Calculations on Na2MgB4C4 (P2/c, monoclinic) with r²SCAN+rVV10 yield a modulus of elasticity in shear of 114 GPa and a Young's modulus of 276 GPa.
With r²SCAN+rVV10, we obtain for Cs2Cu2MgI6 (P21/m, monoclinic) a modulus of elasticity in shear of 5 GPa and a Young's modulus of 14 GPa.
With r2SCAN, we obtain for Hf6Ta3Sn4C6 (P-3m1, trigonal) a modulus of elasticity in shear of 96.3 GPa and a Young's modulus of 240 GPa.
Calculations on LiLa4Zn3 (I4/mmm, tetragonal) with r2SCAN yield a modulus of elasticity in shear of 22 GPa and a Young's modulus of 57 GPa.
With r²SCAN+rVV10, we obtain for ordered In1.5Al5.5O9 (R32, rhombohedral) a modulus of elasticity in shear of 41 GPa and a Young's modulus of 112 GPa.
With r2SCAN, we obtain for Bi2SiO5 (Cmc21) a modulus of elasticity in shear of 51 GPa and a Young's modulus of 125 GPa.
Calculations on PbZn5BeIn8Se20 (I-4, tetragonal) with r²SCAN+rVV10 yield a modulus of elasticity in shear of 21 GPa and a Young's modulus of 52 GPa.
Calculations on ScRhV2O8 (Pnnm, orthorhombic) with r²SCAN+U yield a modulus of elasticity in shear of 51 GPa and a Young's modulus of 130 GPa.
Calculations on Al3AsP2 (Cmc21, orthorhombic) with r2SCAN yield a modulus of elasticity in shear of 48 GPa and a Young's modulus of 121 GPa.
Calculations on Sr4SbTe2Br (I4/mmm, tetragonal) with r²SCAN+rVV10 yield a modulus of elasticity in shear of 21 GPa and a Young's modulus of 52 GPa.
Calculations on LiAl2AsS2 (Cmc21, orthorhombic) with r2SCAN yield a modulus of elasticity in shear of 28 GPa and a Young's modulus of 71 GPa.
Calculations on MgZn5O6 (Cm) with r2SCAN yield a modulus of elasticity in shear of 42 GPa and a Young's modulus of 116 GPa.
With r2SCAN, we obtain for Ba6Mg21Al2 (I4/mmm, tetragonal) a modulus of elasticity in shear of 20 GPa and a Young's modulus of 47 GPa.
With r2SCAN, we obtain for Li3PtCu5Sn3 (Cmc21) a modulus of elasticity in shear of 48 GPa and a Young's modulus of 123 GPa.
With r2SCAN, we obtain for La2UO6 (C2/m, monoclinic) a modulus of elasticity in shear of 61 GPa and a Young's modulus of 160 GPa.
With r²SCAN+rVV10, we obtain for Ta2NiS6 (P-31m, trigonal) a modulus of elasticity in shear of 28 GPa and a Young's modulus of 68 GPa.